magnesium copper iron oxide (Mg$_{14}$CuFeO$_{16}$) in P4/mmm by GGA-PBEsol -> crystallographic density D$_x$ 3.964 g cm⁻³, mean distance to the closest neighbouring atom 2.084 Å, lattice parameter along the a axis 8.455 Å, length of lattice vector c 4.193 Å, average Fe-site bond length (6 nearest neighbors) 2.095 Å